DFT results

Within r2SCAN, the Cu4Al3(11-20) surface in R-3m (5.4 Å film) is found to have a D(E) averaged from about 0.2 eV below to about 0.2 eV above E_F of 0.393 states/eV per atom. A (10-10) film of Ru (about 12 Å thick, with Co for the outermost Ru) was studied in AM05, where its D(E) averaged from about 0.2 eV below to about 0.2 eV above E_F equals 1.218 states/eV per atom, its spin polarization near the Fermi level equals -9.76 % and its maximum local spin moment equals 1.625 μ_B. Within PBEsol, the MoCo3(111) surface in Pm-3m (8.2 Å film) is found to have a D(E) averaged from about 0.2 eV below to about 0.2 eV above E_F of 1.220 states/eV per atom, a spin polarization near the Fermi level of -25.89 % and a maximum local spin moment of 0.544 μ_B. the hexagonal close-packed yttrium(11-20) surface (9.0 Å film) was studied in rev-vdW-DF2, where its D(E) averaged from about 0.2 eV below to about 0.2 eV above E_F equals 1.940 states/eV per atom. The (0001) surface of dhcp Co in P63/mmc (13.9 Å film) was studied in LDA, where its D(E) averaged from about 0.2 eV below to about 0.2 eV above E_F equals 0.929 states/eV per atom, its spin polarization near the Fermi level equals -55.43 % and its maximum local spin moment equals 1.664 μ_B. The (11-20) surface of TiHfCN in R3m (4.7 Å film) was studied in PBEsol, where its D(E) averaged from about 0.2 eV below to about 0.2 eV above E_F equals 0.348 states/eV per atom. BaSn in Cmcm was studied in PBE, where its D(E) averaged from about 0.2 eV below to about 0.2 eV above E_F equals 0.407 states/eV per atom and its ⟨v_F⟩ equals 3.438 10⁵ m/s. Within AM05, the TiWRuCu(110) surface in P4mm (6.6 Å film) is found to have a D(E) averaged from about 0.2 eV below to about 0.2 eV above E_F of 1.010 states/eV per atom. the TaNb3N4(100) surface in Imm2 (7.4 Å film) was studied in PBE, where its D(E) averaged from about 0.2 eV below to about 0.2 eV above E_F equals 0.479 states/eV per atom. The (100) surface of WCrSi4 in C2/m (7.7 Å film) was studied in r2SCAN (remark: doubtful), where its D(E) averaged from about 0.2 eV below to about 0.2 eV above E_F equals 0.503 states/eV per atom. Within PBE, lithium nickel oxide (LiNiO2) in I4_1/amd is found to have a D(E) averaged from about 0.2 eV below to about 0.2 eV above E_F of 0.317 states/eV per atom. A 2D form of O1-cobalt dioxide (1 layer) was studied in PBE+D3(BJ), where its D(E) averaged from about 0.2 eV below to about 0.2 eV above E_F equals 0.711 states/eV per atom, its spin polarization near the Fermi level equals -90.04 % and its maximum local spin moment equals 0.760 μ_B. A 2D form of TiZrNTe2 in R3m (2 layers) was studied in PBE+D3(BJ), where its D(E) averaged from about 0.2 eV below to about 0.2 eV above E_F equals 0.411 states/eV per atom. A (0001)-cut slab of rhodium (Rh) (about 11 Å thick, with Pd for the outermost Rh) was studied in LDA, where its D(E) averaged from about 0.2 eV below to about 0.2 eV above E_F equals 1.933 states/eV per atom. the MgCuAl2(001) surface in Cmcm (10.6 Å film) was studied in r2SCAN, where its D(E) averaged from about 0.2 eV below to about 0.2 eV above E_F equals 0.416 states/eV per atom. The (100) surface of IrNiGeSi in Pmn21 (7.1 Å film) was studied in PBE, where its D(E) averaged from about 0.2 eV below to about 0.2 eV above E_F equals 0.538 states/eV per atom. Within PBEsol, the (0001) surface of C40 TaSi2 in P6422 (6.6 Å film) is found to have a D(E) averaged from about 0.2 eV below to about 0.2 eV above E_F of 0.818 states/eV per atom. the HfTiC(11-20) surface in R3m (6.3 Å film) was studied in PBEsol, where its D(E) averaged from about 0.2 eV below to about 0.2 eV above E_F equals 0.977 states/eV per atom. Pt2AgZn in P4/mmm was studied in PBEsol, where its D(E) averaged from about 0.2 eV below to about 0.2 eV above E_F equals 0.350 states/eV per atom and its ⟨v_F⟩ equals 8.889 10⁵ m/s. Ni2GeSi in P2_1 was studied in r2SCAN, where its D(E) averaged from about 0.2 eV below to about 0.2 eV above E_F equals 0.344 states/eV per atom. A (0001)-cut slab of nickel (Ni) (about 10 Å thick, with Co for the outermost Ni) was studied in r2SCAN, where its D(E) averaged from about 0.2 eV below to about 0.2 eV above E_F equals 1.234 states/eV per atom, its spin polarization near the Fermi level equals -77.12 % and its maximum local spin moment equals 1.957 μ_B. the CoCu2(110) surface in Fm-3m (5.9 Å film) was studied in PBE, where its D(E) averaged from about 0.2 eV below to about 0.2 eV above E_F equals 1.148 states/eV per atom, its spin polarization near the Fermi level equals -58.63 % and its maximum local spin moment equals 1.742 μ_B. Within PBEsol, the Y2Al3SnSi(010) surface in Cm (10.3 Å film) is found to have a D(E) averaged from about 0.2 eV below to about 0.2 eV above E_F of 0.484 states/eV per atom. Within PBE, the TaNbC2(11-20) surface in R-3m (9.4 Å film) is found to have a D(E) averaged from about 0.2 eV below to about 0.2 eV above E_F of 0.364 states/eV per atom.